Simulation summary

Task: estimate the DFT (PBEsol) result for substitutional Al on the Ge site (site 3 of 3) in Ge3 Si1 (space group Pmma) (on 1 of 24 sublattice sites).
Answer: energy of substitution 0.6 eV

Q: What does DFT (r2SCAN) give for substitutional Zr on the Hf site in Hf1 Mg1 Pd2 (space group Fm3̄m) (on 1 of 8 sublattice sites)?
A: The energy of substitution is 0.0 eV.

Task: estimate the hybrid DFT (HSE06) result for Li substituting for Zn (6-fold site) in YNiZn4 (space group P-6m2) (1 in 24).
Answer: energy of substitution 0.3 eV

Q: What does rMS-RPBEl give for substitutional Ru on the Al site (site 2 of 2) in D022 vanadium trialuminide (on 1 of 27 sublattice sites) (remark: doubtful: it includes the strain energy of another functional's geometry)?
A: The energy of substitution is 0.6 eV.

Q: What does DFT (r2SCAN) give for substitutional Ta on the Ir site in CuAu-type NbIr (on 1 of 16 sublattice sites) (remark: doubtful)?
A: The energy of substitution is 1.3 eV.

Q: What does DFT (r2SCAN) give for substitutional Mo on the Cr site in C1 Cr2 La1 Si2 (space group P4/mmm) (on 1 of 8 sublattice sites) (remark: doubtful: it includes the strain energy of another functional's geometry)?
A: The energy of substitution is -1.1 eV.

Task: estimate the rVV10 result for substitutional Sb on the Se site (site 7 of 8) in Hf1 Se8 Sn2 Zr1 (space group P3m1) (on 1 of 32 sublattice sites).
Answer: energy of substitution 2.3 eV

Task: estimate the DFT (PBEsol) result for Cu substituting for As (8-fold site) in NbAs2 (space group C2/m) (1 in 24).
Answer: energy of substitution 2.6 eV

Q: What does hybrid DFT (HSE06) give for As substituting for Te (site 1 of 4) in Cd5Hg3Se4Te4 (space group Pm) (1 in 8) (remark: doubtful: it includes the strain energy of another functional's geometry)?
A: The energy of substitution is 1.9 eV.

Task: estimate the DFT-LDA result for substitutional Au on the Ag site in Ag1 Cu6 (space group I4/mmm) (on 1 of 5 sublattice sites) (remark: doubtful: it includes the strain energy of another functional's geometry).
Answer: energy of substitution -0.3 eV

Q: What does PET-OMat-S+D3(BJ) (machine-learned potential) give for substitutional As on the In site in CuAu-type copper indium sulfide (on 1 of 8 sublattice sites)?
A: The energy of substitution is 2.1 eV.

Q: What does AM05 give for Au substituting for Pt in Pt2Si3 (space group P63/mmc) (1 in 16) (remark: doubtful: it includes the strain energy of another functional's geometry)?
A: The energy of substitution is 1.7 eV.

Q: What does SCAN+rVV10 give for substitutional In on the Te site in S4 Sn1 Te1 (space group Pmn2₁) (on 1 of 4 sublattice sites)?
A: The energy of substitution is -1.3 eV.

Task: estimate the DFT (r2SCAN) result for substitutional Nb on the Ru site in orthorhombic ruthenium diboride (on 1 of 8 sublattice sites).
Answer: energy of substitution -0.3 eV

Q: What does DFT (PBEsol) give for substitutional Nb on the Sc site in Mg1 Sc2 Si2 (space group P4/mbm) (on 1 of 12 sublattice sites)?
A: The energy of substitution is 0.9 eV.

Task: estimate the hybrid DFT (HSE06) result for substitutional I on the S site (site 3 of 3) in Cu2 S3 Si1 (space group Fdd2) (on 1 of 12 sublattice sites).
Answer: energy of substitution 2.3 eV

Q: What does PET-MAD-S 1.6 (machine-learned potential) give for substitutional Se on the B site (site 4 of 4) in B4 Cr1 W3 (space group P1) (on 1 of 16 sublattice sites)?
A: The energy of substitution is 4.9 eV.

Q: What does DFT-LDA give for substitutional Zr on the Ta site (site 1 of 2) in C4 Nb1 Ta2 Ti1 (space group P4mm) (on 1 of 8 sublattice sites) (remark: doubtful: it includes the strain energy of another functional's geometry)?
A: The energy of substitution is -0.4 eV.

Task: estimate the DFT (PBEsol) result for Mn substituting for Cu in HfPt6Cu (space group P4/mmm) (1 in 4).
Answer: energy of substitution -0.8 eV

Task: estimate the hybrid DFT (HSE06) result for Hf substituting for W in WRh3 (space group P63/mmc) (1 in 6).
Answer: energy of substitution -2.4 eV

Task: estimate the hybrid DFT (HSE06) result for F substituting for O (next to 2 Nb and 1 V) in VNbO4 (space group P2/c) (1 in 16).
Answer: energy of substitution -0.2 eV

Q: What does HSE06+D3(BJ) give for Y substituting for Zr in 1T-ZrTe2 (space group P-3m1) (1 in 9) (remark: doubtful: it includes the strain energy of another functional's geometry)?
A: The energy of substitution is -0.6 eV.

Task: estimate the vdW-DF2 result for Bi substituting for Te (next to 1 Cd, 1 Pb and 4 Sn) in Pb2CdSnTe4 (space group P4mm) (1 in 16) (remark: doubtful: it includes the strain energy of another functional's geometry).
Answer: energy of substitution 1.1 eV

Task: estimate the hybrid DFT (HSE06) result for substitutional Cd on the Cu site in Co2 Cu1 Mn1 N1 (space group P2/m) (on 1 of 6 sublattice sites).
Answer: energy of substitution 0.3 eV

Q: What does DFT (r2SCAN) give for substitutional Cd on the vanadium site in spinel FeV₂O₄ (on 1 of 8 sublattice sites)?
A: The energy of substitution is 3.2 eV.

Q: What does DFT (r2SCAN) give for substitutional Mn on the Cu site in Ba1 Cu2 Mg1 (space group P6₃/mmc) (on 1 of 16 sublattice sites)?
A: The energy of substitution is 0.6 eV.

Q: What does PET-OMAD-S (machine-learned potential) give for substitutional Se on the Te site in Cu1 Sb1 Te1 (space group P2₁3) (on 1 of 8 sublattice sites)?
A: The energy of substitution is -0.2 eV.

Q: What does DFT-LDA give for substitutional In on the Zn site (8-fold site) in Au1 Ir2 Zn3 (space group C2/m) (on 1 of 12 sublattice sites) (remark: doubtful: it includes the strain energy of another functional's geometry)?
A: The energy of substitution is 0.9 eV.

Q: What does hybrid DFT (HSE06) give for substitutional Ni on the Zn site (site 1 of 3) in In1 Pt3 Sr2 Zn4 (space group C222) (on 1 of 12 sublattice sites)?
A: The energy of substitution is 1.3 eV.

Q: What does DFT (r2SCAN) give for substitutional S on the F site (next to 1 Zn) in F4 Fr2 Zn1 (space group I4/mmm) (on 1 of 20 sublattice sites)?
A: The energy of substitution is 5.5 eV.

Q: What does N12 give for substitutional Cl on the O site in Mg3 O4 Zn1 (space group P4̄3m) (on 1 of 16 sublattice sites)?
A: The energy of substitution is 4.0 eV.

Q: What does DFT-LDA give for substitutional N on the S site (site 1 of 4) in Bi5 S4 Sb1 Te5 (space group P3m1) (on 1 of 12 sublattice sites) (remark: doubtful: it includes the strain energy of another functional's geometry)?
A: The energy of substitution is 2.5 eV.